First-principles data

cubic AgZr in Pm-3m; PET-OMat-S (machine-learned potential); formation enthalpy 0.0 eV/atom